DFT results

Compound, Space group, Method, Heat of formation [eV atom⁻¹]
Cr5Fe3, Cmmm, PBEsol, 0.08
Ti6GaSi, "P-6m2, No. 187", LDA, -0.46
HfCd, "P4/nmm, No. 129", r²SCAN, -0.09
H4NiO2F2, C2/m, r2SCAN+rVV10, -1.50